Computed values

Q: What does PET-OMAD-S (machine-learned potential) give for tetragonal ordered In0.4Ga0.4Al0.2P in I-4m2 (remark: without LO-TO splitting)?
A: The highest phonon wavenumber at q = 0 (without LO–TO splitting) is 429 cm-1.

Task: estimate the PBEsol result for trigonal AgCu in P-3m1 (remark: without LO-TO splitting).
Answer: highest phonon wavenumber at q = 0 (without LO–TO splitting) 235 cm-1